Simulation summary

With PBEsol, we obtain for a Sr2Li2CTe(100) slab (Pmn2_1, orthorhombic) (4.1 Å film) a VBM depth below vacuum of 2.23 eV.

Calculations on the Ti-Co-Ga compound Ti2Co3Ga (P6_3/mmc, hexagonal) with LDA (remark: doubtful: it includes the strain energy of another functional's geometry) yield an enthalpy of formation of -0.45 eV atom⁻¹.

Calculations on ordered Mg0.25Zn0.75Cl2 (P1, triclinic) with SevenNet-l3i5 (machine-learned potential) yield an enthalpy of formation of -1.35 eV atom⁻¹.

Calculations on the (101) face of strontium nickel arsenide (SrNi2As2) (I4/mmm, tetragonal) (7.6 Å film) with RPBE yield a N(E) within ~0.2 eV of EF of 0.596 states/eV per atom.

With PBEsol, we obtain for the (11-20) face of yttrium lutetium oxide (YLuO3) (P6_3/mmc, hexagonal) (5.5 Å film) a mean nearest-neighbour distance of 2.122 Å, a geometric slab thickness excluding atomic radii of 3.644 Å and a shortest interatomic distance d_min of 2.028 Å.

With AM05, we obtain for Ni4GeSi3 (R3) (remark: doubtful: it includes the strain energy of another functional's geometry) an enthalpy of formation of -0.44 eV atom⁻¹.

With HSE06@PBE, we obtain for a sheet of MoSeTe (R3m) (3 layers) (remark: doubtful) a VBM depth below vacuum of 3.71 eV.

With PBEsol, we obtain for a nitrogen atom occupying an oxygen lattice site (next to 3 O, 2 Ta and 2 Y) in yttrium tantalate (P2_1, monoclinic) (1 in 16) a unit-cell parameter a of 5.115 Å, a cell length b of 5.201 Å, a unit-cell parameter c of 5.389 Å, an average distance from the dopant site to its 7 nearest neighbors of 2.335 Å and a volume change per atom of 1.123 %.

With revPBE, we obtain for a Ge3Si2C(100) slab (Imm2, orthorhombic) (9.1 Å film) a VBM depth below vacuum of 4.67 eV.

Calculations on the (110) surface of PdNiGaAl (P4mm) (4.2 Å film) with PBE yield a theoretical VBM–CBM gap of 0.00 eV.

Calculations on the (11-20) face of lead cadmium sulfide (Pb3CdS4) (R-3m, rhombohedral) (10.2 Å film) with PBEsol yield a VBM depth below vacuum of 4.68 eV.

Calculations on a two-dimensional structure of ordered InSe0.75S0.25 with LAK (remark: doubtful) yield a VBM depth below vacuum of 6.32 eV.